First-principles data

ReB2-type ruthenium diboride, [0001] axis strained by +2%, remaining dimensions unchanged by PBEsol (remark: doubtful) → density of states within about 0.2 eV of the Fermi energy 0.359 states/eV per atom